Calculated properties

Compound & Symmetry & Method & Volume [Å³ per atom] \\
\hline
NbWO5 & I4mm & DFT-PBEsol & 18 \\